Calculated properties

Within MACE-MPA-0 (machine-learned potential), Sc2Co3Pt (#166) is found to have a bulk modulus B0 of 157 GPa.
Within PBEsol+D3(BJ), the point defect S_Sn^× in SrSnS2F (#129) (supercell size: 40 atoms) is found to have a near-Fermi-level density of states (DOS, window half-width ≈ 0.4 eV) of 0.232 states/eV per atom.
The point defect Al_Ga (site 2 of 3) in In3Ga3SeTe5 (#8) (1 in every 9 substituted) was studied in LDA, where its calculated largest energy gap near the Fermi level equals 0.698 eV and its calculated energy gap between occupied and unoccupied states equals 0.698 eV.
Within rVV10, As substituting for S (site 1 of 2) in Zr4S2Se5Te (P3m1) (1 in 6) is found to have a substitution energy of 2.52 eV.
A neutral W vacancy (site 3 of 3) in TaW3S5Se3 (P3m1) (36-atom cell) was studied in HSE06+D3(BJ), where its near-Fermi-level density of states (DOS, window half-width ≈ 0.4 eV) equals 0.267 states/eV per atom.
The point defect H_i^× in fcc Rh (27-atom simulation cell, with respect to the elemental phases) was studied in LDA (remark: doubtful: it includes the strain energy of another functional's geometry), where its formation enthalpy equals -0.35 eV.
Within r²SCAN, Nb substituting for Ta in HfZrTaSi6 (P2) (1 in 4) is found to have a cell length a of 4.881 Å, a b of 6.757 Å, a length of lattice vector c of 4.907 Å, a ⟨d⟩ from the doped site to its 10 NNs of 2.760 Å and a ΔV/V (per-atom volumes) of 0.145 %.
Within r²SCAN, SrScP (#129) is found to have a cell volume per atom of 28.6 A^3/atom.
Within r²SCAN, the point defect Co_Zn in Sr2ZnTe2F2 (#115) (1 in every 4 substituted) (remark: doubtful) is found to have a substitution energy of 1.15 eV.
Within r²SCAN+rVV10, a neutral Sn-on-Co antisite in CoZnSnO4 (Imma) (28-atom cell, from the pure elements) is found to have a formation enthalpy of 1.68 eV.
Within r²SCAN+SOC, Yb2Pd2In (#127) is found to have a near-Fermi-level density of states (DOS, window half-width ≈ 0.4 eV) of 4.003 states/eV per atom.
Sc4HfAl2 (#166) was studied in r²SCAN, where its near-Fermi-level density of states (DOS, window half-width ≈ 0.2 eV) equals 0.953 states/eV per atom.
Ir2RhPt (P4/mmm) was studied in r²SCAN+SOC, where its near-Fermi-level density of states (DOS, window half-width ≈ 0.4 eV) equals 1.223 states/eV per atom.
Within rVV10, the point defect Li_i^× in HfPt4S2Se8 (#164) (45-atom simulation cell, with respect to the elemental phases) is found to have a formation enthalpy of -1.50 eV.
Within r²SCAN, Ti2S3 (P-31c) is found to have a near-Fermi-level density of states (DOS, window half-width ≈ 0.4 eV) of 0.605 states/eV per atom.
An isolated sheet of SnZnS2 (#8) (3 ML) was studied in MS-PBEl (remark: doubtful), where its CBM depth below vacuum equals 4.03 eV.
Within PBEsol+DMFT, ScNiZnAl (Imm2) is found to have a calculated band gap of 0.00 eV.
Within SevenNet-l3i5 (machine-learned potential), MgHfAs2 (#166) is found to have a cell volume per atom of 20.6 A^3/atom.
Within HISS, the (110) facet of HfZr4Ag (#123) (film thickness 8.8 Å) is found to have a near-Fermi-level density of states (DOS, window half-width ≈ 0.2 eV) of 1.268 states/eV per atom.
Within GGA-PBEsol, the (10-10) facet of Co4Pd (#164) (film thickness 8.8 Å) is found to have a surface energy σ of 2.18 J m⁻².
Zr substituting for Ta in Hf2Ta2V3C7 (R-3m) (25% Zr) was studied in r²SCAN+SOC, where its near-Fermi-level density of states (DOS, window half-width ≈ 0.4 eV) equals 0.387 states/eV per atom.
A neutral vanadium-on-Mo antisite defect in V5Mo (#164) (supercell size: 36 atoms) was studied in r²SCAN+SOC, where its near-Fermi-level density of states (DOS, window half-width ≈ 0.4 eV) equals 1.398 states/eV per atom.
ordered Sr0.5Ca0.5MoO4 (#82) was studied in r²SCAN (remark: doubtful), where its harmonic mean of the directional hole effective masses equals 2.340 m_0.
Within r²SCAN, BaCd (#221) is found to have a cell volume per atom of 37.9 A^3/atom.
Within r²SCAN+SOC, Hf4RhAu (#123) is found to have a near-Fermi-level density of states (DOS, window half-width ≈ 0.4 eV) of 0.551 states/eV per atom.
In3Sn4 (#139) was studied in AM05, where its near-Fermi-level density of states (DOS, window half-width ≈ 0.4 eV) equals 0.491 states/eV per atom.
Within HSE, the (311) facet of CaTl3 (#221) (film thickness 5.7 Å) is found to have an electron work function of 3.42 eV.
Within GGA-PBEsol, the (10-11) facet of Y4SeS2 (#166) (film thickness 16.6 Å) is found to have a near-Fermi-level density of states (DOS, window half-width ≈ 0.2 eV) of 0.636 states/eV per atom.
The (110) facet of perite PbBiO2Cl (film thickness 10.2 Å) was studied in LDA, where its CBM depth below vacuum equals 3.56 eV.
Within r²SCAN, the point defect Hf_V (next to 4 Ti and 4 V) in TiV2Ir (#216) (1 in every 16 substituted) is found to have a near-Fermi-level density of states (DOS, window half-width ≈ 0.4 eV) of 0.845 states/eV per atom.
Within HSE, MnRuRh2Ga2 (Cm) is found to have a formation enthalpy of -0.72 eV/atom.
Within SevenNet-0 (machine-learned potential), the point defect As_Ga^× (site 2 of 8) in ordered GaP0.625As0.375 (#160) (48-atom simulation cell, with respect to the elemental phases) is found to have a formation enthalpy of 1.25 eV.